DFT results

Formula, Symmetry, observed, Method, Calculated bandgap [eV]
CaSc2Te4, "Imma, no. 74", -, HSE06, 0.87
BaCr10S16, "P-1, no. 2", -, HSE06, 2.04
CsUVBr6, P312, -, r²SCAN+U+rVV10, 1.55
La2Rh4ZnSi3, P-4m2, -, r²SCAN, 0.00
CH5MnO4P, "Pnma, no. 62", -, HSE06, 5.14
NiSiAsO, "P4/nmm, no. 129", -, r²SCAN, 0.00
cupric molybdate (CuMoO4), "P2_1/c, no. 14", -, HSE06, 3.77
KTl2Rh3F12, "R-3m, no. 166", -, HSE06, 3.22
BaSr2In, "Immm, no. 71", -, r²SCAN, 0.00
CsMgCoH6, "P312, no. 149", -, HSE06, 4.17
K5AuO2Te, P4/mmm, -, HSE06, 2.43
La3YP4, "Cmmm, no. 65", -, r²SCAN+rVV10, 0.00
Ce2HfTaN5, "Cmc2_1, no. 36", -, HSE06, 0.74
BOS, "P1, no. 1", -, r²SCAN+rVV10, 1.37
K2Po5, "C2/m, no. 12", -, HSE06, 0.00
Li4SrBi2, "R-3m, no. 166", -, HSE06, 0.99
GeO2, C2/m, GeO2 (amorphous): optical gap = 5.63 eV, HSE06, 4.28
Zr2VB6, P6/mmm, -, r²SCAN, 0.00
KCa4(BO3)3, "Ama2, no. 40", -, HSE06, 6.49
RbMnPuS3, "Cmcm, no. 63", -, HSE06, 1.67
CsMnSeBr6, "P1, no. 1", -, r²SCAN+U+rVV10, 0.60
Cd2ZnTe3, "Cc, no. 9", -, HSE06, 1.76
K3Ac2BiO6, "C2/m, no. 12", -, HSE06, 4.62
C7H6Cl3NO, "P2_12_12_1, no. 19", -, r²SCAN+rVV10, 2.93
Sr2VN3, "Cmce, no. 64", -, HSE06, 2.48
Rb3V5O14, "P31m, no. 157", -, HSE06, 3.49
ZrCuZn, P63/mmc, -, r²SCAN, 0.00
SrPtGeSi, Cmcm, -, HSE06, 0.00
K2GaTiCl6, "P-1, no. 2", -, r²SCAN+U+rVV10, 1.80
SrCa6Sn3N2, Cmmm, -, HSE06, 0.00
Rb3TaPo3Se, R3m, -, HSE06, 1.80
Rb2NaScF6, Fm-3m, -, HSE06, 9.38